Calculated properties

tetragonal HfO₂ was studied in GGA-PBE (remark: doubtful), where its directionally averaged hole effective mass (harmonic mean) equals 1.242 m0.

TaCu₃As₂I₂ (No. 9) was studied in GGA-PBE (remark: doubtful: it includes the strain energy of another functional's geometry), where its ΔEf equals -0.07 eV atom⁻¹.

Within GGA-PBE, NbTaLi₂O₆ (No. 146) (+2.4% biaxial strain in the (0001) plane) is found to have an energy relative to the unstrained structure of 7.361 meV/atom and an average of the two in-plane principal stresses (tension taken as positive) of 4.664 GPa.

Within r²SCAN+rVV10, SnMgO₂ (No. 99) is found to have a directionally averaged hole effective mass (harmonic mean) of 1.677 m0.

CdHgZnS3 (Imm2) was studied in GGA-PBE, where its computed band gap Eg equals 0.56 eV.

Measurements on YAlO3 (perovskite, Pnma) find a formation enthalpy of -1813.4 kJ/mol, or -3.7589 eV/atom (298 K). cubic perovskite YAlO3 (Pm-3m) was studied in GGA-PBEsol (remark: doubtful: it includes the strain energy of another functional's geometry), where its ΔEf equals -3.36 eV atom⁻¹.

SnSi₂O₆ (No. 21) was studied in WC, where its computed band gap Eg equals 3.33 eV.

Measurements on unstrained SiC (6H, P63mc) find a band gap of 3.0 eV (300 K). Within HSE, 6H-SiC (P63mc) (+1.6% biaxial strain in the (0001) plane, other dimensions held) is found to have a computed band gap Eg of 2.90 eV.